Calculated properties

compound, symmetry, case, method, remark, result
Si-I, -, "N at an interstitial site adjacent to S at a substitutional site, charge 0, spin 1/2, about Cs symmetry, nucleus: S with 3 Si at 2.30 to 2.34 Å, part of the defect, 2.34 Å from the atom with the most spin", HSE06, the cell is far too small for this state; the isotropic part lacks core polarization, A_iso(³³S) 152 MHz; uniaxial hyperfine constant (A∥ − a)/2 of sulfur-33 2.92 MHz
O vacancy with added NH near the interface of Al2O3 on As-terminated In0.5Ga0.5As(001), -, "1.0 Å into the amorphous Al2O3 from interface 1, the upper As-terminated (001) face of In0.5Ga0.5As against Al2O3", r2SCAN, one site in one model; includes a wider rearrangement of the stack; not checked against measurements, "binding energy of NH at the defect relative to a free NH radical (positive if bound), same charge 0 before and after 5.68 eV; NH dissociation energy to the free NH radical, Fermi level at the valence-band edge of In₀.₅Ga₀.₅As 5.68 eV; E_bind (gas-phase NH radical reference, >0 = bound), EF at midgap of In₀.₅Ga₀.₅As 5.68 eV; binding energy (bound if positive) w.r.t. the free NH radical, n-type limit with EF at the CBM of In₀.₅Ga₀.₅As 5.68 eV"
clean Mo(110) surface, -, "band of the bend of CH bonded to two C and two Mo (the 7th highest in wavenumber of 7 such; 3 modes per cell) at the reacting site before the step C5H5* + H* → CpH (earlier: CpH dissociates at a bond to H), 1.1 nm² cell", PBEsol, such values missed their lab check in r2SCAN+rVV10, harmonic freq. (intensity-weighted avg.) 745 cm⁻¹
Ir1 Si1, #62, substitutional Pt impurity at the Ir site, PBEsol on r2SCAN geometries, not checked against measurements, solution energy of Pt relative to bulk Pt and bulk Ir -0.30 eV
Te diffusion in bulk Rh, -, -, RPBE, the same calculation in r2SCAN missed its lab check, energy of substitutional Te relative to the lowest-energy Te configuration there 0.00 eV; energy difference between the substitutional Te–vacancy pair on Rh sites and the most stable state of Te there 1.16 eV
the reactant complex of the gas-phase oxidative addition IrCp + H2O → IrHCp(OH), -, triplet, PBE0-D3(BJ)//ωB97X-D3(BJ), not checked against measurements; strong spin-orbit coupling is left out, relative enthalpy at 298 K (vs. separated reactants) -91.8 kJ mol⁻¹
"aqueous Si-N bond scission in Si(SiH₃)₂(NH₂)-NHSiH₃, a silicon-rich nitride cluster, by the OH⁻ anion", -, "3 further explicit waters, etchant at 1 mol/L, associative path", B3LYP-D4/C-PCM, this method missed its lab check; ωB97M-V's Si-N barriers are far below those from measured etch rates, "Gibbs free energy rise ΔG (25 °C, between the two barrier-defining points of ωB97M-V) 75.1 kJ mol⁻¹"
fluorinated (001) surface of monoclinic HfO₂ with a bridging F coverage of 7.6 nm⁻², -, "Si atom (in SiH3; bonded to 3 H, and to O of the surface) of reacted trisilylamine (split into H6NSi2 (on Hf) and SiH3 (on O)), coverage 0.95 per nm²", r2SCAN ΔSCF on r2SCAN+rVV10 geometries, "its lab check passed, but had no case like this; one of several forms of this termination; the surface is metastable, as it has a lower form; other products may be lower", "EB(Si 2p3/2) (adsorbate-free surface E_vac = 0, calibrated to one experimental line) 107.40 eV"